Simulation summary

Ga3Si2HSe3 in No. 164 | r2SCAN+rVV10 | cell volume per atom: 22.2 Å^3/atom
MgZnAl in No. 38 | r²SCAN | calculated density: 3.76 g cm⁻³ | ΔE vs. competing phases: 11 meV/atom | cohesive energy Ec: 2.34 eV/atom | density of states at the Fermi level: 0.34 per eV per atom
WMoO6 in No. 6 | r²SCAN | ε_inf: 5.03
TiSiAs in No. 129 | r²SCAN | calculated density: 5.32 g cm⁻³ | ΔE vs. competing phases: 50 meV/atom | cohesive energy Ec: 4.73 eV/atom | density of states at the Fermi level: 0.35 per eV per atom